{"formula": "substitutional Mn on Mo sites at the (112)[1-10] symmetric tilt grain boundary of C11b-MoSi2", "case": "one solute per 0.82 nm² of boundary area", "xc": "PBEsol", "remark": "not checked against measurements", "impurity segregation energy at the most favourable site with respect to a substitutional lattice site in bulk MoSi2 (negative = exothermic) [eV]": -0.22}
{"formula": "C substituting for Si at the coincidence interface of tetragonal MoSi2(110) with two sheets of graphene", "case": "substituting on the most compressed Si site, one solute atom per 0.71 nm², matched at 4:13 surface cells, rotated by 13.9°, graphene strained by 2.1% and 1.8%", "xc": "r²SCAN+rVV10", "remark": "not checked against measurements; an idealized interface, with no sites tried inside the graphene", "solute segregation energy, referenced to a substitutional site in bulk MoSi2 (negative values favour segregation) [eV]": -0.30}
{"formula": "Mn in place of Mo at the MoSi2(110) (tetragonal) / TiN(111) (Ti-terminated) coincidence interface", "case": "solute on the most compressed Mo site, one per 0.71 nm², 4:9 cell match, 0.1° rotation, TiN strain 0.9% and 0.6%", "xc": "r²SCAN", "remark": "not checked against measurements; an idealized interface, with no sites tried inside the TiN", "solute segregation energy, referenced to a substitutional site in bulk MoSi2 (negative values favour segregation) [eV]": -0.15}
{"formula": "S atom replacing Mo at the coincident-lattice interface between tetragonal MoSi2(110) and the O-terminated (0001) face of α-quartz SiO2", "case": "one solute atom per 1.59 nm², with SiO2 strained 4.4% and 4% to fit a 9:7 surface-cell match at 19° rotation", "xc": "r²SCAN", "remark": "not checked against measurements; an idealized interface, with no sites tried inside the SiO2; the partner has distorted", "impurity segregation energy at the most favourable site with respect to a substitutional lattice site in bulk MoSi2 (negative = exothermic) [eV]": -6.41}